| Formula | Symmetry | System | Method | Remark | Result |
|---|---|---|---|---|---|
| GaN | - | Cd-Be pair (Cd_Ga–Be_i), charge +1, C1 but nearly Cs symmetry, local vibrational mode: the 7th highest of 7, in a phonon gap | r2SCAN | its lab check passed, but had no case like this | harmonic frequency 451 cm^-1; harmonic LVM frequency for ¹⁵N instead of ¹⁴N at one nitrogen located 1.60 Å from the defect beryllium 445 cm^-1 |
| a Ge dangling bond (backed by two Si and one Ge) near the interface of SiO2 on relaxed Si0.5Ge0.5(001) | - | 0.5 Å into the Si0.5Ge0.5 from interface 2, total charge +1, reaction: Ge-H + H on an anion → bare Ge + H2 | HISS + transition-state theory with a kT/h prefactor | one path at one site in one model; the same calculation in HSE06 missed its lab check | common logarithm of the forward rate coefficient in s⁻¹, with zero-point correction, at 125 °C 7.8; common logarithm of the forward rate coefficient in s⁻¹, with zero-point correction, at 400 °C 10.1; log10 of the reverse-reaction rate per second with zero-point vibrational energy correction, 125 °C 9.9; log10 of the reverse-reaction rate per second with zero-point vibrational energy correction, 400 °C 11.4 |
| C | Fd-3m | Al-O pair (Al_C–O_C), charge 0, spin 1/2, about Cs symmetry, nucleus: C with 4 C at 1.48 to 1.55 Å, 1.48 Å from the atom with the most spin, mean of 2 alike | DD-PBE0 on HSE06 geometries | - | carbon-13 contact hyperfine coupling -25.0 MHz; ¹³C anisotropic hyperfine parameter b (A∥ = a + 2b) 1.42 MHz; N↑ − N↓ in the atom's Voronoi cell 0.002 electrons |
| TaC | Fm-3m | interstitial He atom, most stable site, He next to 4 C and 4 Ta, He taken from He gas | r2SCAN+rVV10 on rescaled r2SCAN geometries | not checked against measurements | solution energy without ZPE correction 5.92 eV; energy of solution corrected for zero-point vibrations using r2SCAN frequencies 6.06 eV |
| gaseous Mg(allyl)2 | - | name: bis(allyl)magnesium | binary-encounter-Bethe (BEB) theory on G0W0 levels//ωB97X-D3(BJ) | not checked against measurements | peak position of the electron-impact ionization cross section 66 eV |
| Co | Fm-3m | adsorbed atomic Cl on the (111) surface, unreconstructed, with the B step (close-packed, with a triangular microfacet), on the vicinal (332) surface with terraces 11.3 Å wide, one Cl per 7.3 Å of step, with Cl at the step, bonded to 2 Co of the step's edge | RPBE on rescaled PBEsol geometries | not checked against measurements | E − E(most stable terrace site) -0.37 eV |
| amorphous Ga-Zn oxide (Ga:Zn = 1:5) | - | O atom (bonded to 1 Ga and 2 Zn; 3.08 Å from the defect) at an O vacancy holding one H (charge -1; as H on metal; the missing O was bonded to 1 Ga and 3 Zn; nearest metals Ga at 1.7 Å, Zn at 1.8 Å, Zn at 2.3 Å, Zn at 2.6 Å and Zn at 3.1 Å) | LAK on r2SCAN geometries | such values missed their lab check; a learned potential made the glass; it may ionize in a larger cell; metals trap two of the electrons, and in HSE06 such forms are almost never as stable as charge +1 | electric quadrupole coupling constant C_Q of the O-17 nucleus -5.12 MHz |
| baddeleyite-type HfO2 | - | Lu-S pair (Lu_Hf–S_O), charge +1, on the O site with 3 Hf at 2.04 to 2.14 Å, atom: Lu with 6 O at 2.09 to 2.28 Å and 1 S at 2.69 Å, part of the defect | r2SCAN ΔSCF | such values missed their lab check, which had only other elements | Lu 4d core-level binding energy shift relative to substitutional Lu on the Hf site in charge state -1 0.87 eV; initial-state contribution to the Lu 4d core-level shift relative to substitutional Lu on the Hf site in charge state -1 0.99 eV; final-state contribution to the Lu 4d core-level shift relative to Lu on the Hf site in charge state -1 -0.12 eV |
| near-surface outward diffusion of atomic F in the Al-terminated NiAl(100) slab | - | 1.5 F atoms/nm², from its most stable site up to 2.15 Å deep to that on the surface | rev-vdW-DF2 + harmonic transition-state theory | not checked against measurements | log10 k (k in s⁻¹) at 200 °C 7.0; log10 k (k in s⁻¹) at 300 °C 8.1; log10 k (k in s⁻¹) at 400 °C 8.8 |
| gaseous NbCl5(NCMe)⁺ | - | doublet, cation of: (acetonitrile)pentachloroniobium | ωB97X-D3(BJ) | - | Hirshfeld partial charge on niobium 0.76 e; minimum Hirshfeld atomic charge q(Cl) -0.04 e; most positive Hirshfeld charge on a single Cl atom 0.03 e; Hirshfeld charge on the acetonitrile ligand 0.29 e; Hirshfeld atomic spin population of niobium 0.00; lowest Hirshfeld spin population on a single Cl atom 0.00 |
| (110)-oriented rock-salt MgO/ZnO superlattice | - | 1 and 1 cation planes in turn, stress-free | r2SCAN+rVV10 | not checked against measurements | total energy referenced to 0.5 NaCl-type MgO plus 0.5 wurtzite-type ZnO 68.8 meV per formula unit |
| GeH4 on clean Ti(0001) | - | coverage 0.84 per nm², reacted: split into GeH (on Ti) and 3 × H (on Ti), 3 Ge-H bonds opened | r2SCAN+rVV10 | the slab's magnetism is unchecked; the slab's magnetism is probably much exaggerated | min. d(Ge–Ti), adsorbate Ge to surface Ti 2.56 angstrom; min. d(H–Ti), adsorbate H to surface Ti 1.96 angstrom |
| first saddle point on the aqueous acid-hydrolysis path with H3O⁺ for Si-Ge bond cleavage in the SiGe model cluster SiH(OH)2-GeH3 | - | 3 further explicit waters, etchant at 1 mol/L, direct path with no adduct; at this point: Si-O forms, Si-Ge breaks and H transfer | B3LYP-D4/C-PCM | - | internuclear distance of the scissile Si–Ge bond to the leaving group 3.147 angstrom; abs(ν_imag) 99 cm^-1; interatomic distance r(Si-O) for the developing bond 1.700 angstrom; angle between the forming bond and the leaving-group bond 180 degrees |
| alpha-Al2O3 | R-3c | Ca-H pair (Ca_Al–H_i), charge -1, spin 1/2, about C1 symmetry, nucleus: Ca with 6 O at 2.07 to 2.29 Å, part of the defect, 2.71 Å from the atom with the most spin | r2SCAN on HSE06 geometries | this charge is never the stable one | CQ(⁴³Ca) -4.05 MHz; N↑ − N↓ in the atom's Voronoi cell -0.002 electrons |
| InGaZnO4 | P2/m | N-Sn pair (N_O–Sn_Ga), with its cations ordered, on the O site with 2 Ga + 2 Zn neighbours at a mean 2.03 Å, net spin 1 μB at charge +1 and 0 μB at charge 0, in a metastable form at charge 0 | r2SCAN | such barriers missed their lab check, and real ones can be far lower | ΔEb for electron capture, q = +1 (classical, from potential energy curves along the configuration coordinate) 0.02 eV; Marcus electron-capture barrier, q = +1 0.06 eV; classical activation energy for hole capture at charge 0, from the CC diagram 0.01 eV; Marcus barrier for valence-band hole capture by the 0 charge state 0.02 eV |
| V_O+H near the interface of the Al-doped HfO2/SiO2 stack on Si(001) | - | 0.5 Å into the amorphous SiO2 from interface 2, the first interface of SiO2 with HfO2 | HISS | one site in one model; includes a wider rearrangement of the stack; not checked against measurements | energy of the passivation reaction with respect to free H2 molecules, for a Fermi level at the center of the Si bandgap (negative values exothermic) -0.05 eV |